First-principles data

At the r²SCAN level, tetragonal La$_4$O$_5$Te [No. 119] shows a crystallographic density D$_x$ of 6.18 g/cc, an energy above the convex hull of competing phases of 67 meV/atom and a cohesive energy (E$_{coh}$) of 6.64 eV per atom.
According to r²SCAN+rVV10, tetragonal Na$_2$Si$_9$P$_2$ [No. 115] has a crystallographic density D$_x$ of 2.34 g/cc, an energy above the convex hull of competing phases of 75 meV/atom and a cohesive energy (E$_{coh}$) of 4.19 eV per atom.
According to r²SCAN, Fe4BeSbAs [P4/mbm] has a crystallographic density D$_x$ of 7.52 g/cc, an energy above the convex hull of competing phases of 54 meV/atom, a cohesive energy (E$_{coh}$) of 4.01 eV per atom and a total density of states (TDOS) at E$_F$ of 0.54 per eV per atom.
At the r²SCAN+rVV10 level, orthorhombic NaLaCO$_4$ [No. 62] shows a crystallographic density D$_x$ of 4.96 g/cc, an energy above the convex hull of competing phases of 117 meV/atom and a cohesive energy (E$_{coh}$) of 5.95 eV per atom.
According to r²SCAN+rVV10, Pt3Ag2Au4 [P-3m1] has a crystallographic density D$_x$ of 17.97 g/cc, an energy above the convex hull of competing phases of 20 meV/atom, a cohesive energy (E$_{coh}$) of 4.47 eV per atom and a total density of states (TDOS) at E$_F$ of 0.36 per eV per atom.
According to r²SCAN+U, triclinic lanthanum vanadium fluoride (LaV$_{15}$F$_{48}$) [No. 2] has a crystallographic density D$_x$ of 3.65 g/cc and an energy above the convex hull of competing phases of 22 meV/atom.
At the r²SCAN level, KY2PS2 [P-3m1] shows a crystallographic density D$_x$ of 3.47 g/cc, an energy above the convex hull of competing phases of 6 meV/atom and a cohesive energy (E$_{coh}$) of 5.14 eV per atom.
According to r²SCAN+rVV10, In4Al4SbAs7 [P1] has a crystallographic density D$_x$ of 4.85 g/cc and a cohesive energy (E$_{coh}$) of 3.55 eV per atom.
At the r²SCAN level, CaFe2O4-type BaGd$_2$O$_4$ shows a crystallographic density D$_x$ of 7.57 g/cc, an energy above the convex hull of competing phases of -32 meV/atom and a cohesive energy (E$_{coh}$) of 6.54 eV per atom.
According to r²SCAN, rhombohedral silver iridium oxide (Ag$_8$Ir$_8$O$_{27}$) [No. 160] has a crystallographic density D$_x$ of 9.19 g/cc, an energy above the convex hull of competing phases of 34 meV/atom, a cohesive energy (E$_{coh}$) of 4.23 eV per atom and a total density of states (TDOS) at E$_F$ of 0.62 per eV per atom.
At the r²SCAN+rVV10 level, Sr2NF [R-3m] shows a crystallographic density D$_x$ of 4.66 g/cc, an energy above the convex hull of competing phases of -67 meV/atom and a cohesive energy (E$_{coh}$) of 4.52 eV per atom.
At the r²SCAN level, La2(O2)3 [R-3c] shows a crystallographic density D$_x$ of 5.59 g/cc, an energy above the convex hull of competing phases of 110 meV/atom and a cohesive energy (E$_{coh}$) of 5.37 eV per atom.